{"formula": "tetragonal Mg3ZnTe4", "sg": "I-42m", "xc": "r²SCAN", "density [g/cm³]": 4.15, "energy above competing phases [meV/atom]": 12, "cohesive energy [eV/atom]": 2.89}